Calculated properties

We ran r2SCAN on SrAu2S2 (I41/amd) and found that its ΔHf is -1.05 eV per atom.
We ran r²SCAN+rVV10 on CsGeTaS₅ (P-1, No. 2) and found that its ΔHf is -1.03 eV per atom.
When Fe₃Pd₁₃ (Amm2, No. 38) is calculated with r2SCAN, the ΔHf is -0.13 eV per atom.
We ran r2SCAN on Cu3Se2S (Cmcm) and found that its ΔHf is -0.24 eV per atom.
We ran r2SCAN on In₂Ti₅N₃ (R-3m, No. 166) and found that its ΔHf is -1.36 eV per atom.
We ran r2SCAN on ScPdBC (P4/nmm, No. 129) and found that its ΔHf is -0.53 eV per atom.
We ran r2SCAN on ZrTaB4 (P6/mmm) and found that its ΔHf is -0.89 eV per atom.
We ran r²SCAN+rVV10 on BaCu (Cmcm) and found that its ΔHf is 0.04 eV per atom.
When Gd₅Te₇ (P-1, No. 2) is calculated with r2SCAN, the ΔHf is -1.65 eV per atom.
We ran r2SCAN on Sc₃TiN₄ (Cmmm, No. 65) and found that its ΔHf is -2.12 eV per atom.
When BaMg₂S₃ (C2/m, No. 12) is calculated with HSE06, the ΔHf is -1.76 eV per atom.
We ran r²SCAN+rVV10 on AgMg₂AlSe₄ (I-42m, No. 121) and found that its ΔHf is -1.08 eV per atom.
We ran r²SCAN+rVV10 on Hf2ZrN4 (Cmcm) and found that its ΔHf is -1.93 eV per atom.
We ran r²SCAN+U+rVV10 on CaFe2Cl8 (C2/c) and found that its ΔHf is -1.46 eV per atom.
We ran r2SCAN on Ga₃BO₆ (Pnma, No. 62) and found that its ΔHf is -2.19 eV per atom.
We ran r2SCAN on SrZrTeO6 (P312) and found that its ΔHf is -2.53 eV per atom.
We ran r²SCAN+rVV10 on NaLaNb₄O₁₂ (I4/mmm, No. 139) and found that its ΔHf is -3.04 eV per atom.
When Nb₂Ni₃Se₈ (Pbam, No. 55) is calculated with r2SCAN, the ΔHf is -0.70 eV per atom.
When V₅Mn₄Ru (P4/mmm, No. 123) is calculated with r2SCAN, the ΔHf is -0.24 eV per atom.
When cadmium sulfate (CdSO₄) (Cmcm, No. 63) is calculated with HSE06, the ΔHf is -1.45 eV per atom. In experiments on CdSO4 (Pmn21), the formation enthalpy is -926.17 kJ/mol (298 K).
When SrZr2O5 (Cmcm) is calculated with r2SCAN, the ΔHf is -3.61 eV per atom.
When PbTi2O6 (C2/m) is calculated with r²SCANh, the ΔHf is -2.54 eV per atom.
We ran r2SCAN on Sc₃Mg₂Zr (P4/mmm, No. 123) and found that its ΔHf is -0.03 eV per atom.
We ran r2SCAN on Ba₃O₂Cl (P-3m1, No. 164) and found that its ΔHf is -2.54 eV per atom.
When ZrNbSi (Pnma, No. 62) is calculated with r2SCAN, the ΔHf is -0.81 eV per atom.
When Hg₂ZnTe₃ (Cc, No. 9) is calculated with HSE06, the ΔHf is -0.39 eV per atom.
When Tl₂SeCl₆ (Fm-3m, No. 225) is calculated with HSEsol, the ΔHf is -0.69 eV per atom.
We ran r2SCAN on CuMg2InSe4 (I-42m) and found that its ΔHf is -1.00 eV per atom.
When MgTiFeRu₂Rh₃B₂ (P2/m, No. 10) is calculated with r2SCAN, the ΔHf is -0.53 eV per atom.
When YPtSb (F-43m) is calculated with HSEsol, the ΔHf is -1.45 eV per atom.
We ran r2SCAN on RhAl2Si2 (C2/m) and found that its ΔHf is -0.38 eV per atom.
When L12 YIn₃ is calculated with r2SCAN, the ΔHf is -0.53 eV per atom.